compound, space group, theory, net magnetization [Bohr magnetons per atom]
BaMgPb, P4/nmm, r²SCAN, 0.00
Ba2CaBi2, Pnma, r²SCAN+rVV10, 0.00